{"formula": "rocksaline MgMoN2(10-14) with a fcc Al(111) overlayer, lattice match 2", "xc": "r2SCAN+rVV10", "shortest interfacial contact distance [Å]": 1.91, "interface dipole barrier [eV]": 0.501}
{"formula": "monolayer WSi2N4 on Sb(01-12)", "xc": "r2SCAN+rVV10 with HSE06 band edges", "remark": "this method failed a lab check: a barrier's change between two contacts, against spectra", "n-type Schottky barrier [eV]": 1.05, "p-type Schottky barrier [eV]": 1.65}